First-principles data

triclinic Ca₄Co₃NiO₂₄Si₈ (space group P1, triclinic) | r2SCAN+U | second-order elastic constant C11 237 GPa | second-order elastic constant C12 74.1 GPa | second-order elastic constant C13 73.3 GPa | second-order elastic constant C22 220 GPa | second-order elastic constant C23 79.3 GPa | second-order elastic constant C33 216 GPa
tetragonal LaScYZn (space group P4mm, tetragonal) | r²SCAN | second-order elastic constant C11 87.7 GPa | second-order elastic constant C12 19.2 GPa | second-order elastic constant C13 30.9 GPa | second-order elastic constant C33 74.5 GPa | second-order elastic constant C44 41.4 GPa | second-order elastic constant C66 36.4 GPa
tetragonal BaSSe₂ (space group P4̄2₁m, tetragonal) | r2SCAN+rVV10 | second-order elastic constant C11 57.0 GPa | second-order elastic constant C12 34.8 GPa | second-order elastic constant C13 22.2 GPa | second-order elastic constant C33 59.4 GPa | second-order elastic constant C44 24.6 GPa | second-order elastic constant C66 36.0 GPa
cubic O₇Ru₂Sb₂ (space group Fd3̄m, cubic) | r²SCAN | second-order elastic constant C11 342 GPa | second-order elastic constant C12 99.7 GPa | second-order elastic constant C44 115 GPa
monoclinic AgC₄O₁₂Zn₃ (space group C2, monoclinic) | r²SCAN | second-order elastic constant C11 161 GPa | second-order elastic constant C12 95.3 GPa | second-order elastic constant C13 103 GPa | second-order elastic constant C22 215 GPa | second-order elastic constant C23 85.8 GPa | second-order elastic constant C33 169 GPa
NaCl-type magnesium selenide | r²SCAN | second-order elastic constant C11 125 GPa | second-order elastic constant C12 37.0 GPa | second-order elastic constant C44 48.4 GPa
HfZrRh6 (space group P4/mmm) | r²SCAN | second-order elastic constant C11 421 GPa | second-order elastic constant C12 107 GPa | second-order elastic constant C13 177 GPa | second-order elastic constant C33 350 GPa | second-order elastic constant C44 157 GPa | second-order elastic constant C66 86.7 GPa
orthorhombic BCoRe (space group Pnma, orthorhombic) | r²SCAN | second-order elastic constant C44 218 GPa | second-order elastic constant C55 195 GPa | second-order elastic constant C66 236 GPa
monoclinic N₃PTi (space group C2/c, monoclinic) | r²SCAN | second-order elastic constant C44 172 GPa | second-order elastic constant C55 151 GPa | second-order elastic constant C66 137 GPa | second-order elastic constant C15 39.1 GPa | second-order elastic constant C25 3.6 GPa | second-order elastic constant C35 -1.7 GPa
Sr2CoIrO6 (space group P-1) | r2SCAN+U | second-order elastic constant C44 41.0 GPa | second-order elastic constant C55 47.5 GPa | second-order elastic constant C66 59.1 GPa | second-order elastic constant C14 10.3 GPa | second-order elastic constant C15 9.7 GPa | second-order elastic constant C16 -18.7 GPa
Ba2Ti6O11N2 (space group Cm) | r²SCAN | second-order elastic constant C44 91.7 GPa | second-order elastic constant C55 54.1 GPa | second-order elastic constant C66 84.2 GPa | second-order elastic constant C15 0.2 GPa | second-order elastic constant C25 3.2 GPa | second-order elastic constant C35 9.9 GPa
tetragonal Bi₂LaRh (space group P4/nmm, tetragonal) | r2SCAN+rVV10 | second-order elastic constant C11 117 GPa | second-order elastic constant C12 58.9 GPa | second-order elastic constant C13 47.1 GPa | second-order elastic constant C33 95.9 GPa | second-order elastic constant C44 32.5 GPa | second-order elastic constant C66 47.8 GPa